Computed values

compound  space group  case  method  remark  result  expt.
MnIrO<sub>4</sub>  Cmmm, no. 65  temperature: 300  r2SCAN  without scattering by electrons or spins; metallic, and in good metals electrons carry most of the heat; the lattice part leaves out scattering by electrons, so may be too high  κ<sub>L</sub> along the highest-κ direction at room temperature (r2SCAN, BTE) 61.00 W/mK; mean κ<sub>lat</sub> at room temperature with no phonon–isotope scattering (r2SCAN phonon BTE) 41.21 W/mK; κ<sub>L</sub> along a at room temperature (BTE, r2SCAN) 28.17 W/mK; lattice thermal cond. κ<sub>latt</sub> ∥ b (T = 300 K, r2SCAN, Boltzmann eq.) 33.55 W/mK; c-axis κ<sub>lat</sub> at room temperature from first-principles Boltzmann transport (r²SCAN) 61.00 W/mK  -
MgZn<sub>2</sub>S<sub>3</sub>  Cmc2<sub>1</sub>, no. 36  -  r2SCAN  -  κ<sub>L</sub> along the highest-κ direction at room temperature (r2SCAN, BTE) 16.81 W/mK  -
6H-SiC  -  temperature: 300, grain: 1  r2SCAN  -  κ<sub>L</sub> along the highest-κ direction at room temperature (r2SCAN, BTE) 420.68 W/mK; mean κ<sub>lat</sub> at room temperature with no phonon–isotope scattering (r2SCAN phonon BTE) 416.98 W/mK; four-phonon contribution to the total scattering rate of heat-carrying phonons at room temperature (BTE, r2SCAN) 1.1 %; κ-weighted median phonon MFP (r2SCAN, BTE, 300 K) 641.9 nm; κ<sub>L</sub> along a at room temperature (BTE, r2SCAN) 420.68 W/mK; lattice thermal cond. κ<sub>latt</sub> ∥ b (T = 300 K, r2SCAN, Boltzmann eq.) 420.68 W/mK  thermal conductivity 490 W/(m K) (6H, in the basal plane, 298 K)
Hg<sub>2</sub>BeTe<sub>3</sub>  Cc, no. 9  -  r²SCAN+rVV10  -  κ<sub>L</sub> along the highest-κ direction at room temperature (r2SCAN, BTE) 0.82 W/mK  -
CaAl<sub>2</sub>Se<sub>4</sub>  Cccm, no. 66  -  r²SCAN+rVV10  -  κ<sub>L</sub> along the highest-κ direction at room temperature (r2SCAN, BTE) 3.96 W/mK  -
TlV<sub>3</sub>O<sub>8</sub>  P2<sub>1</sub>/m, no. 11  -  r2SCAN  -  κ<sub>L</sub> along the highest-κ direction at room temperature (r2SCAN, BTE) 1.68 W/mK  -
AgMg<sub>2</sub>InSe<sub>4</sub>  Cm, no. 8  -  r²SCAN+rVV10  -  κ<sub>L</sub> along the highest-κ direction at room temperature (r2SCAN, BTE) 1.50 W/mK  -
MgHgSe<sub>2</sub>  Pmn2<sub>1</sub>, no. 31  -  r²SCAN+rVV10  -  κ<sub>L</sub> along the highest-κ direction at room temperature (r2SCAN, BTE) 1.06 W/mK  -